Simulation summary

| crystal | space group | theory | formation energy [eV/atom] |
|---|---|---|---|
| Cs4N2Br3 | C2/c | r²SCAN+rVV10 | -1.40 |
| Sc3O3N | P21/m | r²SCAN | -3.29 |
| iridium copper cadmium hydride IrCuCdH6 | C2 | r²SCAN | -0.03 |
| Ti-Pt-Al compound Ti6PtAl2 | P-62m | r²SCAN | -0.46 |
| rubidium plutonium bromide RbPu2Br6 | P-31m | r²SCAN+rVV10 | -1.93 |
| Sr-Zn compound Sr5Zn4 | C2/m | r²SCAN | -0.15 |
| La-Y-Mg compound La2YMg | P4/mmm | r²SCAN | -0.03 |
| La-Co-Zn-Bi compound La2CoZnBi | P4/mmm | r²SCAN+rVV10 | -0.54 |
| VFeGa | I4mm | r²SCAN | -0.12 |
| Y-Pt-Ga compound Y5PtGa2 | Pbam | r²SCAN | -0.73 |
| PdCu3Au3 | R-3 | r²SCAN | -0.07 |
| La-Au-Ga-Al compound LaAuGa2Al | Imm2 | r²SCAN | -0.75 |